Calculated properties

With r2SCAN+rVV10, we obtain for WMo3Te2Se6 (P3m1) (at 600 K) a median velocity of phonons carrying heat along the worst-conducting direction of 1.4 km s⁻¹ and a median lifetime of the phonons responsible for heat conduction along the hardest heat-flow direction of 77 ps.
With r2SCAN+rVV10, we obtain for Y<sub>2</sub>SiCl<sub>2</sub> (P-3m1) (at 300 K) a median velocity of phonons carrying heat along the worst-conducting direction of 1.0 km s⁻¹ and a median lifetime of the phonons responsible for heat conduction along the hardest heat-flow direction of 44 ps.
With r2SCAN, we obtain for Cu<sub>2</sub>WO<sub>4</sub> (P-1) (at 300 K) a median velocity of phonons carrying heat along the worst-conducting direction of 0.90 km s⁻¹ and a median lifetime of the phonons responsible for heat conduction along the hardest heat-flow direction of 6.6 ps.
Calculations on KCrV<sub>2</sub>O<sub>7</sub> (P2/c) (at 300 K) with r2SCAN+U yield a median heat-carrier speed in the most thermally conductive direction of 2.7 km s⁻¹ and a median lifetime of heat-carrying phonons along the direction of highest thermal conductivity of 5.4 ps.
Calculations on Gd<sub>2</sub>OSeF<sub>2</sub> (P6<sub>3</sub>/m) (at 600 K) with r2SCAN yield a median velocity of phonons carrying heat along the worst-conducting direction of 1.7 km s⁻¹ and a median lifetime of the phonons responsible for heat conduction along the hardest heat-flow direction of 12 ps.
With r2SCAN+rVV10, we obtain for Rb<sub>2</sub>PdTe<sub>2</sub> (Immm) (at 300 K) a median heat-carrier speed in the most thermally conductive direction of 2.0 km s⁻¹ and a median lifetime of heat-carrying phonons along the direction of highest thermal conductivity of 9.7 ps.
Calculations on SrB<sub>2</sub>S<sub>4</sub> (P2<sub>1</sub>/c) (at 600 K) with r2SCAN yield a median heat-carrier speed in the most thermally conductive direction of 1.9 km s⁻¹ and a median lifetime of heat-carrying phonons along the direction of highest thermal conductivity of 3.0 ps.
Calculations on BaLa2O4 (Pnma) (at 300 K) with r2SCAN yield a median heat-carrier speed in the most thermally conductive direction of 1.7 km s⁻¹ and a median lifetime of heat-carrying phonons along the direction of highest thermal conductivity of 2.7 ps.
Calculations on AuF (Pnma) (at 600 K) with r2SCAN+rVV10 yield a median heat-carrier speed in the most thermally conductive direction of 1.8 km s⁻¹ and a median lifetime of heat-carrying phonons along the direction of highest thermal conductivity of 4.8 ps.
With r2SCAN+rVV10, we obtain for BaSr<sub>3</sub>Bi<sub>2</sub>O (I4mm) (at 600 K) a median heat-carrier speed in the most thermally conductive direction of 1.5 km s⁻¹ and a median lifetime of heat-carrying phonons along the direction of highest thermal conductivity of 5.6 ps.
With r2SCAN, we obtain for IrS<sub>2</sub> (Pnma) (at 300 K) a median velocity of phonons carrying heat along the worst-conducting direction of 2.2 km s⁻¹ and a median lifetime of the phonons responsible for heat conduction along the hardest heat-flow direction of 55 ps.
Calculations on CrOCl (Pmmn) (at 300 K) with r2SCAN+U+rVV10 yield a median velocity of phonons carrying heat along the worst-conducting direction of 1.6 km s⁻¹ and a median lifetime of the phonons responsible for heat conduction along the hardest heat-flow direction of 60 ps.